Computed values

At the r2SCAN level, Au2 Bi1 Cu4 Sn5 (space group P3m1, No. 156) shows a unit-cell parameter a of 4.259 Å and a length of lattice vector c of 15.63 Å. According to PBEsol, the (110) facet of Co1 Sc3 Zn2 (space group P4/mmm, No. 123) (d$_{slab}$ = 4.5 Å) (remark: doubtful) has a maximum local spin moment of 0.000 μB. At the PBEsol level, the (010) facet of Fe1 N2 Sr1 (space group P2$_{1}$/c, No. 14) (d$_{slab}$ = 15.3 Å) shows a DOS within ~0.2 eV of E$_{F}$ of 0.501 states/eV per atom. According to PET-MAD-S 1.6 (machine-learned potential), the (100) facet of Be2 P2 Ra1 (space group I4/mmm, No. 139) (d$_{slab}$ = 7.5 Å) has a surface energy γ of 0.71 J m-2.